formula; symmetry; method; remark; energy of formation [eV per atom]
Pb3Sn3Se2Te4; C2/m, #12; PET-MAD-S 1.6 (machine-learned potential); -; -0.44
Sn3Si5; R3m, #160; LDA; doubtful: it includes the strain energy of another functional's geometry; 0.18
Li2ZnGeSe4; Pc, #7; PBEsol; -; -0.76
MgSbTe2Br; C2/m; HSE06; -; -0.73
C15 LuIr2; -; MS2; doubtful: it includes the strain energy of another functional's geometry; -0.76
In2Al3P3As2; R3m; r2SCAN; -; -0.54
Ru4C2SSe; P-6m2, #187; r2SCAN; -; 0.26
BaCdAsH; P4/nmm, #129; PET-MAD-S 1.6 (machine-learned potential); -; -0.77
Y2PdRh; P4/mmm, #123; PBEsol; -; -0.83
KNaCaSn; F-43m, #216; PBEsol; -; -0.29
PdNi2ZnCd2; I4mm, #107; HSE06; -; -0.21
BaSr; Pmmn; rev-vdW-DF2; doubtful: it includes the strain energy of another functional's geometry; 0.01
Li2ZnGeS4; I-42m, #121; r2SCAN+SOC; -; -1.04
CaHfNb2B8; Immm; PBEsol; -; -0.77
Cu2Ta3; P-3m1, #164; LDA; doubtful: it includes the strain energy of another functional's geometry; 0.46
ZnGaAlS2O2; C2, #5; PBEsol+D3(BJ); doubtful: it includes the strain energy of another functional's geometry; -1.44
MoRuRhSi; I4/mmm; MS-PBEl; -; -0.48
Hf6ZnAg5; Cmm2, #35; PET-OMat-S (machine-learned potential); -; -0.14
CsRb2P; Fm-3m, #225; SG4; -; -0.07
Ba2AsCl; P4/mmm; WC; -; -1.67
TaHfCN; R3m, #160; PBEsol+SOC; doubtful: it includes the strain energy of another functional's geometry; -1.24
Mg2AuRh; P4/mmm; mBEEF; -; -0.70
Cu2BrI; P42cm, #101; LDA; -; -0.28
CsKBi2O4; C2; MACE-MPA-0 (machine-learned potential); -; -1.48
InAl2B2As5; R3m, #160; HSE06; -; -0.07
MgHgZn2S4; R3m, #160; r2SCAN; -; -0.94
Ti2V3Ni; R-3m, #166; r2SCAN; -; -0.14
CoAuSn4; P4/mmm, #123; LAK; -; 0.19
YNaSe2; P-3m1, #164; PBEsol; -; -1.68
AuBiO4; I-4; r2SCAN; doubtful: two programs disagree under PBEsol; -0.38
In3GaBi4; I-42m, #121; r2SCAN; -; -0.06
CsAuCdTe2; Cmme, #67; vdW-DF3-opt2; -; -0.55